Simulation summary

hydroxylated bixbyite In2O3(111) (3.4 bridging OH nm⁻²), reaction O-H* + MoO2Cl2 → O-MoO2Cl* + HCl (first ligand exchange), periodic surface cell, 1.78 nm²; ωB97M-V//r²SCAN+rVV10 (remark: not checked against measurements); ΔE_rxn from the separated reactants to the separated products -1.09 eV; reaction energy for the lowest-energy site found, between separated reactants and separated products -1.28 eV; reaction energy from separated reactants to adsorbed products, before desorption -1.40 eV; energy needed to release the adsorbed product into the gas phase 0.31 eV
clean Ru(0001), reaction [C6H17N2Si]* + Hf(MeCp)2Me(OMe) → Me* + [C6H17N2Si]Hf(MeCp)2(OMe)* (Hf(MeCp)2Me(OMe) = methoxo(methyl)bis(methylcyclopentadienyl)hafnium) at a full inhibitor layer of bis(dimethylamino)dimethylsilane (bound by SiMe2(NMe2)2 → SiC6H17N2* + ½ H2; 1.9 per nm²), simulation cell cross-section 1.57 nm²; rev-vdW-DF2//r²SCAN+rVV10 (remark: not checked against measurements); reaction energy from the separated reactants to the adsorbed products 0.54 eV
loss of one H atom from adsorbed C2H5 to the surface, forming C2H4* and H*, on Si-terminated TiSi2 (C54) (111); r²SCAN+rVV10//rev-vdW-DF2 (remark: not checked against measurements); reaction energy with each species adsorbed separately 0.37 eV
amorphous TiO2 with 4.1×10¹⁴ OH/cm², reaction MoCl5 → MoCl4* + Cl* at a full inhibitor layer of butanethiol (bound by BuSH + OH* → C4H9S* + H2O; 2.7 per nm²), less one molecule per cell,, simulation cell cross-section 1.46 nm²; optB88-vdW//r²SCAN+rVV10 (remark: not checked against measurements; one patch of a glass that a learned potential made); reaction energy from the separated reactants to the adsorbed products -1.45 eV
Br-transfer step from adsorbed Al(CH3)Br to the Mo(110) surface, Al(CH3)Br* → Al(CH3)* + Br*; RPBE//rev-vdW-DF2 (remark: this method puts whole depositions too far uphill; a bond is so stretched that an adsorbate may be little more than its pieces); reaction energy with each species adsorbed separately -0.36 eV
H transfer from adsorbed cyclo[CH2CH2CH2CHCH2CH2CHCH] to the Ir(111) surface to form adsorbed cod, cod: 1,5-cyclooctadiene; RPBE//rev-vdW-DF2 (remark: not checked against measurements); reaction energy with each species adsorbed separately 0.00 eV
the reaction Si(CH3)(OC(CH3)(CHC(CH3)(O)))* → SiOC(CH3)(CHC(CH3)(O))* + CH3* on Cu(111); r²SCAN+rVV10//rev-vdW-DF2 (remark: not checked against measurements); reaction energy with each species adsorbed separately 1.03 eV
the reaction Ni(tmeda)Cl* + AlH(CH3)2Cl* → NiH(tmeda)Cl* + Al(CH3)2Cl* on Al/Ni-terminated NiAl(110), tmeda: tetramethylethylenediamine; rev-vdW-DF2 (remark: this method puts whole depositions too far uphill); reaction energy with each species adsorbed separately -0.83 eV
amorphous Al2O3 with 7.2×10¹⁴ OH/cm², reaction Mo(CO)6 → Mo(CO)5* + CO at a full inhibitor layer of methanesulfonic acid (bound by MeSO3H + OH* → CH3SO3* + H2O; 3.6 per nm²), less one molecule per cell,, simulation cell cross-section 1.11 nm²; ωB97M-V//r²SCAN+rVV10 (remark: not checked against measurements; one patch of a glass that a learned potential made; the slab has a lower form); reaction energy from the separated reactants to the adsorbed products 0.94 eV; ΔE_rxn (separated reactants → separated products) 1.07 eV
decomposition of adsorbed Al(CH3)2Cl to adsorbed Al(CH3)Cl and adsorbed CH3 on Al-terminated θ-CuAl2(001); RPBE//rev-vdW-DF2 (remark: this method puts whole depositions too far uphill); reaction energy with each species adsorbed separately -0.21 eV
surface reaction Al(CH3)2Br_ads → Al(CH3)2_ads + Br_ads on Al3Sc(111), Al/Sc termination; optB88-vdW//rev-vdW-DF2 (remark: this method puts whole depositions too far uphill); reaction energy with each species adsorbed separately -0.20 eV
*MoO(OH)Cl2 + *H → *MoOCl2 + *H2O over Mo/N-terminated β-phase Mo2N(001); optB88-vdW//rev-vdW-DF2 (remark: this method puts whole depositions too far uphill); reaction energy with each species adsorbed separately 1.47 eV
H-transfer step from adsorbed CH2CHO to the W(110) surface, CH2CHO* → CHCHO* + H*; optB88-vdW//rev-vdW-DF2 (remark: not checked against measurements); reaction energy with each species adsorbed separately -0.47 eV
La2O3 in the amorphous state, reaction La-O + HF → La-F + H-O of one molecule with one La-O bond, one bond chosen for a low-lying TS, d(La–O) = 2.36 Å, ∠La–O–La = 106° and 106° from this bond, 6 O on the attacked La, 3 La on the leaving O; rev-vdW-DF2 on r²SCAN+rVV10 geometries (remark: the same calculation in r2SCAN+rVV10 missed its lab check on reaction energies; a learned potential made the glass; other bonds change too; the search is unsure in glasses with a metal; the molecule falls apart with no barrier; the attacked bond doesn't fully break); reaction energy relative to the gas-phase molecule and the pristine glass (negative = exothermic) -2.33 eV
Si3N4 in the amorphous state, reaction Si-N + H2 → Si-H + H-N of one molecule with one Si-N bond, scission of a representative 1.74 Å bond, with 4 N around the attacked silicon and 3 Si around the leaving nitrogen, whose other bonds lie 93° and 145° from it; r²SCAN+rVV10 (remark: this method missed its lab check on reaction energies; a learned potential made the glass; the attacked bond doesn't fully break); reaction energy relative to the gas-phase molecule and the pristine glass (negative = exothermic) 1.13 eV
hydroxylated monoclinic-phase HfO2 (-111), OH site density 2.3 per nm² terminal plus 2.3 per nm² bridging, reaction O-H* + O-Hf(NEtMe)3* → (O)2Hf(NEtMe)2* + HNEtMe (later ligand exchange; following O-H* + Hf(NEtMe)4 → O-Hf(NEtMe)3* + HNEtMe; the grafted Hf is bonded to two O of the surface), periodic surface cell, 1.31 nm²; ωB97M-V//r²SCAN+rVV10 (remark: not checked against measurements); overall reaction energy, products separated 1.75 eV; E_rxn to the isolated products, best site sampled 1.07 eV; reaction energy ΔE before by-product desorption, products adsorbed 0.73 eV; energy needed to release the adsorbed product into the gas phase 1.02 eV
C2H5* dissociation to CH3* and CH2* on the silicon-terminated hexagonal MoSi2(10-11) surface; rev-vdW-DF2 (remark: not checked against measurements); reaction energy with each species adsorbed separately -0.24 eV
B atom transfer from adsorbed BBB to the Si-terminated NbSi2(10-12) surface, leaving B2*; optB88-vdW//rev-vdW-DF2 (remark: not checked against measurements; the surface itself rearranges); reaction energy with each species adsorbed separately -0.19 eV
surface reaction SiF3I_ads → SiF3_ads + I_ads on CoSi(100), Co/Si termination; rev-vdW-DF2 (remark: not checked against measurements); reaction energy with each species adsorbed separately -1.30 eV
amorphous SiO2 with 4.1 OH per nm², reaction MoF6 → MoF5* + F* at a full inhibitor layer of acetic acid (bound by AcOH + OH* → C2H3O2* + H2O; 3.4 per nm²), 1.45 nm² cell; rev-vdW-DF2//r²SCAN+rVV10 (remark: not checked against measurements; one patch of a glass that a learned potential made; the slab has a lower form); reaction energy from the separated reactants to the adsorbed products 0.04 eV
biaxially strained H-covered Si(001)-(2×1), ε = −1.5%, reaction C (second layer) + Si (top layer) → C (top layer) + Si (second layer) (direct exchange between the top two layers; the two bonded atoms swap places directly, with no adatom or vacancy to help), periodic surface cell, 2.29 nm²; HSE06-D3(BJ)//r²SCAN+rVV10 with a ωB97M-V cluster correction (remark: not checked against measurements); ΔrE -0.25 eV
pristine (100) surface of TiN, reaction [CH3O]* + Ru(PhEt)(Et-chd) → [CH3O]Ru(PhEt)* + Et-chd (Ru(PhEt)(Et-chd) = (1-ethyl-1,4-cyclohexadiene)(ethylbenzene)ruthenium) at a full inhibitor layer of trimethoxy(propyl)silane (bound by Si(nPr)(OMe)3 → SiC5H13O2* + CH3O*; 1.7 per nm²), less one molecule per cell,, simulation cell cross-section 1.78 nm²; r²SCAN+rVV10 (remark: not checked against measurements; the separated products may be too high); ΔE_rxn (separated reactants → separated products) 2.17 eV
dissociation of adsorbed CHOH into adsorbed CH and OH on the Si-terminated CoSi2(111) surface; RPBE//rev-vdW-DF2 (remark: not checked against measurements); reaction energy with each species adsorbed separately -0.24 eV
AlN(0001) with a mixed 3:1 NH2:NH3 termination, one group on every top Al atom, reaction N-H* + HfCl4 → N-HfCl3* + HCl, simulation cell cross-section 1.00 nm²; ωB97M-V//r²SCAN+rVV10 (remark: not checked against measurements; the polar slab has an unscreened field); reaction energy from the separated reactants to the adsorbed products -1.43 eV; ΔE_rxn (separated reactants → separated products) -1.03 eV; energy cost of desorbing the volatile by-product 0.40 eV